Calculated properties

DD-r2SCAN gives the Al-Zr pair (Al_Si–Zr_Si) in low quartz (SiO2) (net spin 2 μB at charge +1 and 1 μB at charge 0, in a metastable form at charge +1) (remark: the same atoms are lower as another defect) a (+/0) defect level above the top of the valence band of 1.75 eV and a (+/0) defect level below the bottom of the conduction band of 8.83 eV. HSE06 on r2SCAN geometries gives an O atom (bonded to 1 In, 1 Ga and 1 Zn; to 1 In and 2 Zn without the defect; 1.63 Å from the defect) at interstitial H (charge -1; as a hydroxyl; nearest metals Zn at 2.3 Å, In at 2.6 Å, Ga at 2.8 Å, In at 2.9 Å and Zn at 3.0 Å) in amorphous In-Ga-Zn oxide (In:Ga:Zn = 5:1:3) (remark: such values missed their lab check; a learned potential made the glass; it may ionize in a larger cell; metals trap two of the electrons, and in HSE06 such forms are almost never as stable as charge +1; the sign means little, as η is near 1) a ¹⁷O QCC (C_Q) of 2.38 MHz. r2SCAN+rVV10 predicts that Cl-passivated Ge(111), one Cl per top Ge, with 0.8 nm⁻² O added by adsorption (1.25 nm² cell) (remark: a rebuilt layer, which a real surface needn't reach) has an average Bader charge on added O atoms coordinated to 2 Ge of -1.25 e and an average O–Ge bond length of added O bonded to 2 Ge of 1.757 Å. ωB97M(2) with measured sublimation enthalpies predicts that the reaction Cu(P(CH3)3)Cp(g) + 23/2 O3(g) → Cu(s) + P(CH3)3(g) + 4 CO2(g) + CO(g) + 23/2 O2(g) + 5/2 H2O(g) (remark: the same calculation in ωB97M-V missed its lab check) has a ΔH(298 K) of reaction of -45.72 eV. r2SCAN meta-GGA predicts that a Ga atom (bonded to 4 O at 1.85 to 1.90 Å) in amorphous In-Ga-Zn oxide (In:Ga:Zn = 1:4:1) (defect-free, quenched sample 5) (remark: such values missed their lab check; a learned potential made the glass; the sign means little, as η is near 1) has a ⁷¹Ga C_Q of 13.1 MHz and a ηQ of 0.94. HSE06 on r2SCAN geometries gives an H atom (of a hydroxyl; nearest O at 1.000 and 1.53 Å; its O has Ga at 1.90 Å (which has 5 O), Ga at 2.04 Å (6 O)) at interstitial H (charge -1; as a hydroxyl; nearest metals Ga at 2.4 Å, Ga at 2.4 Å, Ga at 2.6 Å, Ga at 2.6 Å and Ga at 2.6 Å) in Ga2O3 (amorphous) (remark: such values missed their lab check, which had only other elements; a learned potential made the glass; metals trap two of the electrons; includes a lasting rearrangement of the glass) a ²H quadrupole coupling constant C_Q of 0.181 MHz and a ηQ of 0.03. r2SCAN+rVV10//rev-vdW-DF2 gives the reaction Ni(tmeda)Cl2* → Ni(CH3N(CH2)CH2CH2N(CH3)CH3)Cl2* + H* on Ni/Si-terminated NiSi(111) precovered with 7.8 Ni per nm² (1.54 nm² cell, tmeda: tetramethylethylenediamine) (remark: the same calculation in rev-vdW-DF2 missed its lab check on clean surfaces' barriers; may be bound too weakly, as this method favours another spin) a transition-state level on the energy profile, with the gas-phase reactant as zero of -1.69 eV. rev-vdW-DF2 gives adsorbed CH3O on Rh(111) (cyclopentadienyl precoverage 1.9 nm⁻²) (1.57 nm² cell) a minimum adsorbate–surface O–Rh distance of 2.13 Å, an intra-adsorbate C–H bond length of 1.10 Å and an intra-adsorbate C–O bond length of 1.42 Å. r2SCAN meta-GGA predicts that a Ga atom (bonded to 4 O; to 5 O without the defect; 2.51 Å from the defect) at an O vacancy with one H 2.8 Å away (charge -1; as H on metal; the missing O was bonded to 3 Ga; the metals nearest to the vacant site are Ga at 1.5 Å, Ga at 1.6 Å, Ga at 2.5 Å, Zn at 3.3 Å and Zn at 3.7 Å) in amorphous GaZnO_x (Ga/Zn = 1/2) (remark: such values missed their lab check; a learned potential made the glass; metals trap two of the electrons, and in HSE06 such forms are almost never as stable as charge +1) has a ⁷¹Ga C_Q of -20.8 MHz and a ηQ of 0.53. rev-vdW-DF2//r2SCAN+rVV10 predicts that the reaction Al(CH3)3(g) → Al(CH3)2* + CH3* (dissociative adsorption; Al(CH3)2 goes to the P atom and CH3 to the Ga atom) at the two atoms of one dimer (bare Ga and bare P) on pristine mixed-dimer-terminated GaP(001)-2×4 (2.36 nm² cell) (remark: not checked against measurements) has a binding energy before reaction (negative if bound) of -1.10 eV and a ΔE_rxn from the separated reactants to the product of -1.19 eV. r2SCAN+rVV10 gives one O atom on free-standing graphene with a divacancy (remark: r2SCAN+rVV10 missed the one such barrier measured; the atom falls into the opening, which then holds it; leaving the opening costs more) a barrier height for translocation through the sheet starting from where it lands of 0.00 eV. rev-vdW-DF2 predicts that the band of the Hf-O stretch of OH bonded to Hf and In (mixed with the In-O stretch of OH bonded to Hf and In; one mode per cell) at the reacting site after the step O-H* + HfCl4 → O-HfCl3* + HCl on In2O3(111) (bixbyite, hydroxylated, 3.4 bridging OH/nm²) (1.8 nm² cell) (remark: such values missed their lab check in r2SCAN+rVV10; noisy force constants; the product may have lower forms) has a band position (harmonic approximation) of 404 cm⁻¹. collision-limit rate theory on PBE0-D3(BJ)//ωB97X-D3(BJ) predicts that the metathesis reaction Ta(CH3)Cl4 + Al(CH3)3 → Ta(CH3)2Cl3 + Al(CH3)2Cl in the gas phase (remark: not checked against measurements; no saddle was found, and the real rate may be far lower) has a decadic logarithm of an upper limit on the reaction rate constant in cm³ per molecule per second at 100 °C in the high-pressure limit of -9.5, a decadic logarithm of an upper limit on the reaction rate constant in cm³ per molecule per second at 200 °C in the high-pressure limit of -9.5, a decadic logarithm of an upper limit on the reaction rate constant in cm³ per molecule per second at 300 °C in the high-pressure limit of -9.5 and a decadic logarithm of an upper limit on the reaction rate constant in cm³ per molecule per second at 400 °C in the high-pressure limit of -9.4. r2SCAN meta-GGA gives a Si dangling bond (backed by two O and one Si) with added NH2 near the interface of SiO2 on Si(001) (model 2) (0.9 Å into the amorphous SiO2 from interface 1) (remark: one site in one model; shallow levels aren't counted; a lower structure may be missing; its depth differs with its charge) a charge state of lowest formation energy over the whole Si band gap of 0.00 e. HSE06 on r2SCAN geometries predicts that 4H-SiC:O (P63mc, 1.56% of Si sites, [O] = 7.6×10²⁰ cm⁻³) (periodic array of neutral dopants, site beside 4 C (hexagonal), at the undoped r2SCAN lattice, site symmetry m, no spin-orbit coupling) (remark: not checked against measurements; another form is close in energy, and other methods may prefer it) has a calculated E − E_VBM of the second-lowest minority-spin impurity band in the gap, band average of 3.01 eV, a calculated onset of the second-lowest minority-spin impurity band within the bandgap above E_VBM of 2.90 eV, a calculated upper band edge of the second-lowest minority-spin defect band in the gap, relative to the valence band top of 3.19 eV, a filling of the second-lowest minority-spin impurity band in the gap of 0.0 %, an O share of the second-lowest minority-spin impurity band in the gap of 9 % and a proportion of the second-lowest in-gap impurity band localised on the neighbours of O (minority spin) of 49 %. r2SCAN with a full core hole predicts that an O atom (neighbours Ga at 1.96 Å (which has 5 O), Zn at 2.09 Å (6 O), In at 2.19 Å (6 O), In at 2.23 Å (6 O)) in amorphous InGaZnO4 (cooled at 270 K/ps) (defect-free, quenched sample 7, 1 eV broadening, energy scale calibrated to ZnO's measured peak) (remark: not checked against measurements; a learned potential made the glass) has a peak absorption cross section at the oxygen K edge (1st peak out of 4) of 0.95 Mb, an O K-edge XAS intensity at the top of peak 2 of 4 (as a cross section) of 0.99 Mb, a maximum cross-section of the 3rd of 4 peaks in the O K-edge absorption spectrum of 0.70 Mb and an O K-edge XAS intensity at the top of peak 4 of 4 (as a cross section) of 0.31 Mb. r2SCAN ΔSCF on r2SCAN+rVV10 geometries predicts that a surface Zr atom (bonded to 6 O, and to N of the adsorbate; 1.3 Å below the adsorbate-free surface's top heavy atom) beside the adsorbed product of the step O-H* + O-Zr(C5H5)(NMe2)2* → (O)2Zr(C5H5)(NMe2)* + HNMe2 (earlier: ZrCp(NMe2)3 binds at O-H and loses NMe2 as HNMe2) on hydroxylated monoclinic ZrO2(-111), with 4.5 bridging OH per nm² (coverage 0.75 per nm²) (remark: its lab check passed, but had no case like this; the product may have lower forms; less sure for a transition metal in a compound) has a Zr 3d5/2 chemical shift referenced to the substrate's own Zr 3d5/2 line of -0.02 eV, a Zr 3d5/2 initial-state shift vs. the substrate line of 0.02 eV and a Zr 3d5/2 final-state shift vs. the substrate line of -0.04 eV. r2SCAN+rVV10 gives a C atom (bonded to 2 H, N and C; one of 4 alike) of intact adsorbed Zr(NEtMe)4 on amorphous Al2O3 with 7.2 OH per nm² (coverage 0.45 per nm²) (remark: one small patch, and a learned potential made the glass; the surface is metastable, as it has a lower form; at best metastable, as a reacted form is lower; a bond of the surface opens) a C–H bond length of 1.10 Å, a C–N bond length of 1.48 Å, a carbon–carbon bond length of 1.51 Å and a vertical distance above the highest heavy atom of the adsorbate-free surface of 0.8 Å. r2SCAN+rVV10//rev-vdW-DF2 predicts that the reaction Ti(CH3)Cl* → TiCl* + CH3* on Si/Ti-terminated Ti5Si3(0001) (remark: the same calculation in rev-vdW-DF2 missed its lab check; run without spin, with rev-vdW-DF2's change with spin added; the program warned about an electronic state) has a forward barrier Ea,fwd, referenced to the adsorbed reactant of 0.68 eV. PBEsol (partly with r2SCAN force constants) + T-matrix and Boltzmann transport predicts that Ir on Ge's site in zinc-blende GeSi (F-43m) (ordered model, neutral, 1 unpaired electron, 1e20 defects/cm³) (remark: the same calculation in r2SCAN missed its lab check; leaves out scattering by the defect's spin or reorientation; from a small supercell, whose images affect the defect strongly; the real, disordered material conducts heat much less well) has an avg. phonon-defect relaxation rate 1/τ_def (f = 0.5 THz) of 0.16 ns⁻¹, an avg. phonon-defect relaxation rate 1/τ_def (f = 1 THz) of 4.1 ns⁻¹, an avg. phonon-defect relaxation rate 1/τ_def (f = 1.5 THz) of 110 ns⁻¹, an avg. phonon-defect relaxation rate 1/τ_def (f = 2 THz) of 160 ns⁻¹, an avg. phonon-defect relaxation rate 1/τ_def (f = 3 THz) of 74 ns⁻¹ and an avg. phonon-defect relaxation rate 1/τ_def (f = 4 THz) of 67 ns⁻¹. rev-vdW-DF2//r2SCAN+rVV10 gives the reaction As(CH3)3(g) → As(CH3)2* + CH3* (dissociative adsorption) at the two atoms of one dimer (bare As and bare As) on c(4×4)β reconstruction of clean GaAs(001) (the dimer is the middle one of its block, 1.28 nm² cell) (remark: not checked against measurements) a binding energy before reaction (negative if bound) of -0.50 eV and a reaction energy for the lowest-energy site found, from separated reactants to product of -0.49 eV. RPBE ΔSCF on r2SCAN+rVV10 geometries predicts that a C atom (in C6H6, which has no bond to the surface; bonded to H and 2 C; one of 6 alike) of reacted (benzene)(1,3-cyclohexadiene)ruthenium (split into C6H8Ru (on Mo and O) and C6H6 (with no bond to the surface)) on O(2×1)/Mo(110) with threefold-hollow adsorption at θ_O = 0.5 (coverage 0.89 per nm²) (remark: not checked against measurements; other products may be lower; a charge-transfer final state, so the main line may lie higher) has a core-level C 1s binding-energy shift (relative to C bonded to H, 2 C and Ru in gaseous Ru(C6H6)(chd), a mean over 6 such atoms, after adding the adsorbate-free surface's work function) of -1.13 eV. r2SCAN ΔSCF on r2SCAN+rVV10 geometries gives a C atom (bonded to 3 H and C; one of 4 alike) of intact adsorbed Hf(NEtMe)4 on bare β-Si3N4(0001) (coverage 0.67 per nm²) (remark: its lab check passed, but had no case like this; the surface is metastable, as it has a lower form; partly dissociated, with a bond stretched by over 18%) a C 1s binding energy (referenced to the vacuum level of the adsorbate-free surface, calibrated to one measured line) of 290.44 eV. PBEsol + Landauer transport gives C at the Σ5 (001) twist grain boundary in fcc Ir (interstitial, 1.35 solute atoms per nm²) (remark: the same calculation in r2SCAN missed its lab check on pure metals' clean boundaries; may not be converged) a change in specific resistance relative to the clean grain boundary of -0.003 fΩ m², an area-normalized resistance of 0.597 fΩ m², a mean electron reflection probability of 54.9 % and a ballistic Landauer conductance per unit area of 0.9197 ×10¹⁵ S/m². ωB97M-V/SMD//B3LYP-D4 with 12 explicit outer waters and a learned potential's vibrations gives the aqueous conversion of [Ti(C2H8O7P2)(OH)2(H2O)2]²⁺ (octahedral, singlet, ligand bound by 2 phosphoryl O, protonated at alcohol O and phosphoryl O ×4) to [Ti(C2H7O7P2)(OH)(H2O)4]²⁺ (pentagonal bipyramidal, singlet, ligand bound by 2 phosphoryl O, protonated at alcohol O and phosphoryl O ×3) (balanced by liquid water; ligand, in any protonation state: 1-hydroxyethane-1,1-diphosphonate) (remark: not checked against measurements; unsure by about 10 kJ/mol; a species often fell apart among outer waters) a standard Gibbs energy change at 25 °C of 57.0 kJ mol⁻¹. r2SCAN+rVV10 predicts that a shorted capacitor of tetragonal (P4mm) PbTiO3 (001) between Cr(001) electrodes (16 cation planes thick, ending in TiO2 below and PbO above, bcc Cr strained to fit the film, abrupt single-domain model, polarized away from the top interface, planes counted from the interface that the polarization points away from) (remark: not checked against measurements) has a local cation–anion polar displacement normal to the interface at cation plane 1 of 0.58 Å, a local cation–anion polar displacement normal to the interface at cation plane 2 of 0.37 Å, a local cation–anion polar displacement normal to the interface at cation plane 3 of 0.52 Å, a local cation–anion polar displacement normal to the interface at cation plane 4 of 0.36 Å, a local cation–anion polar displacement normal to the interface at cation plane 5 of 0.48 Å and a local cation–anion polar displacement normal to the interface at cation plane 6 of 0.34 Å. HISS gives a Ga dangling bond (backed by three N) after H addition, near the HfO2/GaN(0001) interface (0.7 Å into the GaN from interface 1, the Ga face, (0001), of GaN against HfO2) (remark: one site in one model; a lower structure may be missing; not checked against measurements) a passivation energy referenced to molecular H2 (negative = exothermic, EF at mid-gap of GaN) of 0.00 eV. DD-PBE0 on HSE06 geometries predicts that vanadium on the Si site in 4H-SiC (4H polytype, charge -1, spin 1, on the quasi-cubic site of Si, about C3v symmetry) has a net spin magnetization summed over all C sites of 0.03 electrons, a net spin magnetization summed over all Si sites of 0.14 electrons and a net spin magnetization summed over all V sites of 1.83 electrons. HSE06 on r2SCAN geometries gives an O atom (bonded to 3 In and 1 Zn; 3.30 Å from the defect) at an O vacancy (charge 0; the missing O was bonded to 3 In; nearest metals In at 2.3 Å, In at 2.3 Å, In at 2.4 Å, In at 2.8 Å and In at 3.2 Å) in amorphous InZnO_x (In/Zn = 5/1) (remark: such values missed their lab check; a learned potential made the glass) a ¹⁷O QCC (C_Q) of -3.05 MHz. r2SCAN meta-GGA gives an O atom (bonded to 4 In; to 3 In without the defect; 3.22 Å from the defect) at interstitial H (charge -1; as a hydroxyl; nearest metals In at 2.4 Å, In at 2.5 Å, In at 2.7 Å, In at 2.9 Å and Ga at 3.2 Å) in amorphous 10:1:1 indium-gallium-zinc oxide (remark: not checked against measurements; a learned potential made the glass; it may ionize in a larger cell; metals trap two of the electrons, and in HSE06 such forms are almost never as stable as charge +1; includes a lasting rearrangement of the glass; without the cell's charged background, about 0.2 eV higher per unit of positive charge; with the core hole its sign may differ) an initial-state O 1s binding energy relative to the average for oxygen in the defect-free film of -0.07 eV and an initial-state chemical shift of the O 1s XPS binding energy from the same atom's defect-free value of 0.20 eV. r2SCAN meta-GGA predicts that one impact of a neutral 25 eV Kr atom on GaN(0001) with 0.75 ML Cl (three per four top-layer Ga atoms) (incident along the normal, on a line that passes 1.42 Å from Cl 1.8 Å above the top and 0.16 Å from Ga 0.1 Å below the top, slab at 0 K) (remark: not checked against measurements; one trajectory, not a mean; too near zero to tell its sign) has a net energy change of the relaxed slab plus any departed species at rest, relative to the pristine slab and the free projectile of 0.01 eV. r2SCAN+rVV10 predicts that a parallel bilayer of GaSe-type AlS with its upper layer shifted 1/6 of the cell's long diagonal from AbbA AbbA stacking (sites lettered from the bottom, anions in capitals, AbbA BccB is at 1/3) (remark: not checked against measurements) has an E − E(AbbA BccB) of 34.21 meV per unit cell, an interlayer spacing d (between the facing atomic planes) of 3.578 Å and a ΔV (top vacuum − bottom vacuum) of 2.5 mV.